Computed values

CsRbTe in F-43m
functional: GGA-PBEsol
bulk modulus B: 12 GPa